HSE06 on r2SCAN geometries run on indium gallium oxide (amorphous, 1 In per 2 Ga), Ga atom (neighbours O at 1.83, 1.85, 1.89 and 1.91 Å; nearest metal Ga at 3.04 Å; 3.76 Å from the defect) at an O vacancy (charge +2; the missing O was bonded to 1 In and 2 Ga; nearest metals In at 2.1 Å, Ga at 2.2 Å, Ga at 2.4 Å, Ga at 3.0 Å and Ga at 3.7 Å) (remark: such values missed their lab check; a learned potential made the glass; includes a lasting rearrangement of the glass) finished: quadrupole coupling C_Q of ⁷¹Ga = 25.2 MHz, field-gradient asymmetry η = 0.34
r²SCAN run on indium gallium oxide (amorphous, 1 In per 5 Ga), Ga atom (bonded to 4 O; to 5 O without the defect; 2.79 Å from the defect) at an O vacancy with one H 2.9 Å away (charge -1; as H on metal; the missing O was bonded to 4 Ga; the metals nearest to the vacant site are Ga at 1.4 Å, Ga at 1.5 Å, Ga at 2.4 Å, Ga at 3.5 Å and Ga at 3.8 Å) (remark: such values missed their lab check; a learned potential made the glass; metals trap two of the electrons, and in HSE06 such forms are almost never as stable as charge +1) finished: quadrupole coupling C_Q of ⁷¹Ga = 15.3 MHz, field-gradient asymmetry η = 0.46
HSE06 on r2SCAN geometries run on amorphous 1:4:1 indium-gallium-zinc oxide, Ga atom (bonded to 4 O; 3.75 Å from the defect) at an O vacancy (charge +2; the missing O was bonded to 2 Ga and 1 Zn; nearest metals Ga at 2.2 Å, Zn at 2.5 Å, Ga at 2.9 Å, Ga at 3.0 Å and Ga at 3.2 Å) (remark: such values missed their lab check; a learned potential made the glass; includes a lasting rearrangement of the glass) finished: quadrupole coupling C_Q of ⁷¹Ga = 19.6 MHz
r²SCAN run on gallium zinc oxide (amorphous, 2 Ga per 1 Zn), Ga atom (with a share of the trapped electrons; neighbours O at 1.86, 1.88 and 2.03 Å; nearest metal Ga at 2.72 Å; 1.51 Å from the defect) at an O vacancy (charge 0; the missing O was bonded to 2 Ga and 1 Zn; nearest metals Ga at 1.5 Å, Ga at 1.7 Å, Zn at 2.6 Å, Zn at 3.2 Å and Ga at 3.6 Å) (remark: such values missed their lab check; a learned potential made the glass) finished: quadrupole coupling C_Q of ⁷¹Ga = 19.7 MHz, field-gradient asymmetry η = 0.56
r²SCAN run on amorphous Ga-Zn oxide (Ga:Zn = 5:1), Ga atom (bonded to 5 O at 1.87 to 2.18 Å), defect-free, quenched sample 5 (remark: such values missed their lab check; a learned potential made the glass) finished: quadrupole coupling C_Q of ⁷¹Ga = -20.2 MHz, field-gradient asymmetry η = 0.77
r²SCAN run on Ga2O3 with an amorphous structure, Ga atom (bonded to 6 O; 3.48 Å from the defect) at an O vacancy (charge 0; the missing O was bonded to 3 Ga; nearest metals Ga at 1.5 Å, Ga at 1.6 Å, Ga at 2.1 Å, Ga at 3.2 Å and Ga at 3.4 Å) (remark: such values missed their lab check; a learned potential made the glass) finished: quadrupole coupling C_Q of ⁷¹Ga = -13.5 MHz, field-gradient asymmetry η = 0.67
LAK on r2SCAN geometries run on gallium zinc oxide (amorphous, 1 Ga per 1 Zn), Ga atom (bonded to 5 O; 2.42 Å from the defect) at interstitial H (charge +1; as a hydroxyl; nearest metals Ga at 2.4 Å, Ga at 2.4 Å, Zn at 2.5 Å, Zn at 2.6 Å and Zn at 2.9 Å) (remark: such values missed their lab check; a learned potential made the glass) finished: quadrupole coupling C_Q of ⁷¹Ga = 16.3 MHz
r²SCAN run on amorphous 3:2:1 indium-gallium-zinc oxide, Ga atom (bonded to 4 O; 3.99 Å from the defect) at an O vacancy (charge +2; the missing O was bonded to 2 In, 1 Ga and 1 Zn; nearest metals Ga at 2.0 Å, In at 2.1 Å, Zn at 2.2 Å, In at 2.2 Å and In at 3.4 Å) (remark: such values missed their lab check; a learned potential made the glass) finished: quadrupole coupling C_Q of ⁷¹Ga = 9.9 MHz, field-gradient asymmetry η = 0.35
r²SCAN run on amorphous 2:3:1 indium-gallium-zinc oxide, Ga atom (bonded to 4 O; 2.65 Å from the defect) at an O vacancy (charge +2; the missing O was bonded to 2 In, 1 Ga and 1 Zn; nearest metals In at 2.0 Å, Zn at 2.0 Å, In at 2.4 Å, Ga at 2.6 Å and Ga at 3.6 Å) (remark: such values missed their lab check; a learned potential made the glass) finished: quadrupole coupling C_Q of ⁷¹Ga = 12.9 MHz, field-gradient asymmetry η = 0.23